First-principles data

According to HSE06-D3(BJ)//r²SCAN+rVV10, the reaction Ge-O-H* + AlMe3 → Ge-O-AlMe2* + CH4 (next cycle's ligand exchange; following O-H* + GeCl4 → O-GeCl3* + HCl and then O-GeCl3* + H2O → O-GeCl2(OH)* + HCl and then O-GeCl2(OH)* + H2O → O-GeCl(OH)2* + HCl and then O-GeCl(OH)2* + H2O → O-Ge(OH)3* + HCl; the grafted Ge is bonded to one O of the surface) on α-cristobalite SiO2(101) slab with 4.9 single Si–OH groups per square nanometer of surface (1.63 nm² supercell) (remark: r2SCAN+rVV10 missed its lab check on barriers) has a forward barrier from the adsorbed state of 0.53 eV, an E(TS) − E(separated reactants) of -0.65 eV and a reverse barrier from the adsorbed products of 1.60 eV.
According to RPBE//r²SCAN+rVV10, the reaction Si-H* + Zr(NMe2)4 → Si-Zr(NMe2)3* + HNMe2 (ligand exchange on a hydrogen-ended surface) on Si(111), with one H on each top Si atom (1.15 nm² cell) (remark: not checked against measurements; a lower path may exist) has a forward barrier from the adsorbed state of 0.70 eV, an E(TS) − E(separated reactants) of 1.23 eV, a reverse barrier from the adsorbed products of 0.06 eV and an overall activation energy (maximum energy increase from any state to any later state, including desorption) of 1.23 eV.
According to HSE06-D3(BJ)//r²SCAN+rVV10 with a ωB97M-V cluster correction, the etch step (*Ge)2(*GeH)Si(OH) + HBr(g) → (*Ge)(*GeH)SiBr(OH) + *GeH (HBr breaking the Si-Ge back bond) on Si0.5Ge0.5(100) with each Si–Ge dimer capped by OH at Si and H at Ge, alternating sides along the row (Si site, starting coordination 1 O (1.66 Å) + 3 Ge (2.39, 2.39, 2.46 Å), rupture of the 2.39 Å bond, lateral cell area 1.22 nm²) (remark: r2SCAN+rVV10 missed its lab check on barriers; one random arrangement of the alloy) has a forward barrier from the adsorbed state of 1.04 eV, a ΔE‡ measured from the separated reactants of 0.56 eV, a reverse activation energy of 0.80 eV and an overall energy barrier (largest rise from any state to a later one) of 1.04 eV.
At the HSE06-D3(BJ)//r²SCAN+rVV10 level, the reaction H2O(g) → OH* + H* (dissociative adsorption; OH goes to the In atom and H to the P atom) at two bonded surface atoms (bare In and bare P) on adsorbate-free InP(111)A in its (2×2) phase (1.80 nm² surface cell) (remark: r2SCAN+rVV10 missed its lab check on barriers) shows an E_a (relative to the adsorbed state) of 1.21 eV, an apparent barrier referenced to separated reactants of 0.72 eV and a reverse activation energy of 0.96 eV.
According to ωB97M-V//r²SCAN+rVV10, the reaction TiCl3* → TiCl2* + Cl* (further dissociation; following TiCl4 → TiCl3* + Cl*; the grafted Ti is bonded to two O of the surface) on bare monoclinic HfO2(-111) (1.31 nm² surface cell) (remark: not checked against measurements) has an activation energy E_a of 0.08 eV and a reverse activation energy of 0.21 eV.
According to r²SCAN+rVV10, the etch step ClF3(g) → ClF (on 1 Si) + 2 F (each on 1 Si) (ClF3 breaking its Cl-F bond) on unpassivated β-Si3N4 (0001) surface (1.50 nm² surface cell) (remark: not checked against measurements; no saddle was found; the surface is metastable, as it has a lower form) has an activation energy relative to the start of the reaction path of 0.00 eV.
According to rev-vdW-DF2//r²SCAN+rVV10, the reaction Te (adatom) + P (top layer) → Te (top layer) + P (adatom) (an adatom's exchange into the top layer) on clean GaP(110) (1.25 nm² cell) (remark: not checked against measurements) has an energy barrier from a local minimum to a saddle point, largest along the path of 0.92 eV and a reverse activation barrier, largest minimum-to-saddle rise of 0.47 eV.
According to HSE06-D3(BJ)//r²SCAN+rVV10, the reaction H2Se(g) → SeH* + H* (dissociative adsorption; SeH goes to the Ga atom and H to the Sb atom) at two bonded surface atoms (bare Ga and bare Sb) on clean (110) face of GaSb (1.58 nm² surface cell) (remark: r2SCAN+rVV10 missed its lab check on barriers) has an E_a (relative to the adsorbed state) of 0.91 eV, an apparent barrier referenced to separated reactants of -0.06 eV and a reverse activation energy of 1.06 eV.
According to RPBE//r²SCAN+rVV10, the etch step (*NH)2(*O)SiF + HF(g) → (*NH)2SiF2 + *OH (HF breaking the Si-O back bond) on a-Si2N2O with coverages of 1.7 nm⁻² for NH2, 3.4 nm⁻² for OH and 3.4 nm⁻² for NH (before its 1.64 Å bond breaks, the reacting Si has bonded neighbors F at 1.59 Å, O at 1.64 Å and N at 1.69 and 1.71 Å, simulation cell area 1.18 nm²) (remark: r2SCAN+rVV10 missed its lab check on barriers; a higher saddle may lie on the way; its edge-sharing tetrahedra may be unusually reactive; one patch of a glass that a learned potential made; one site of one small amorphous model; the surface is metastable, as it has a lower form) has a forward barrier from the adsorbed state of 1.94 eV.
According to rev-vdW-DF2//r²SCAN+rVV10, the ligand transfer F* + AlCl2(CH3) → Cl* + AlFCl(CH3), which hands Cl to a top Sc atom (originally bonded to 5 F) on ScF3(100) at its fivefold site (1.62 nm² cell) (remark: r2SCAN+rVV10 missed its lab check on barriers; no saddle was found) has an activation energy E_a, referenced to the adsorbed state of 2.34 eV.
At the ωB97M-V//r²SCAN+rVV10 level, the reaction OH* → O* + H* (decomposition of an adsorbed fragment; the group's H moves to a surface N atom that is three or more bonds from its site, and its O atom bonds to a surface In atom that is two bonds from its site) at two bonded surface atoms (In-OH and N-H) on otherwise clean InN(11-20) surface (1.40 nm² surface cell) (remark: r2SCAN+rVV10 missed its lab check on barriers; the reference surface relaxed to a lower form) shows an activation energy E_a of 0.98 eV and a reverse activation energy of 0.33 eV.
According to r²SCAN+rVV10, the etch step *WOCl2 + *Cl → WOCl3(g) (the W is an adatom, and takes Cl from the terrace) on W(110) with its terrace covered by 5.3 Cl per nm² (1.13 nm² surface cell) (remark: not checked against measurements; a higher saddle may lie on the way; the saddle may be that of another motion) has an energy barrier of 0.41 eV and a reverse barrier from the adsorbed products of 0.30 eV.
According to RPBE//r²SCAN+rVV10, the etch step *GaF + HF(g) → *GaF-F + H (on 1 As) (HF splitting its H-F bond; once the site has reacted with 1 HF) on bare GaAs(110) (1.35 nm² cell) (remark: not checked against measurements; a higher saddle may lie on the way; the saddle covers only a later part of the step) has a forward barrier from the adsorbed state of 0.69 eV and a ΔE‡ measured from the separated reactants of 0.26 eV.
At the RPBE//r²SCAN+rVV10 level, the reaction Ga(C2H5)2* → GaC2H5* + H* + C2H4(g) (β-hydride elimination; the group's β H atom goes to a surface Ge atom that is three or more bonds from its site) at the two atoms of one dimer (Ge-Ga(C2H5)2 and Ge-H) on otherwise adsorbate-free Ge(001)-(2×1) (2.56 nm² surface cell) (remark: not checked against measurements; the surface rearranged as it relaxed) shows an activation energy E_a of 1.00 eV and a reverse barrier from the adsorbed products of 0.57 eV.
According to ωB97M-V//r²SCAN+rVV10, the ligand transfer F* + SiBr(CH3)3 → Br* + SiF(CH3)3, which hands Br to a top Li atom (originally bonded to 5 F) on LiF(100) surface (1.18 nm² surface cell) (remark: r2SCAN+rVV10 missed its lab check on barriers) has an activation energy E_a, referenced to the adsorbed state of 1.31 eV, an energy of the TS referenced to the separated reactants of 0.99 eV and a reverse barrier from the adsorbed products of 0.74 eV.
According to RPBE//r²SCAN+rVV10, the reaction O-H* + InMe3 → O-InMe2* + CH4 (first ligand exchange) on hydroxylated α-Al2O3(0001) surface bearing 5.1 terminal OH and 5.1 bridging OH per nm² (1.37 nm² supercell) (remark: r2SCAN+rVV10 missed its lab check on barriers) has a forward barrier from the adsorbed state of 0.65 eV, an E(TS) − E(separated reactants) of 0.86 eV and a reverse barrier from the adsorbed products of 2.03 eV.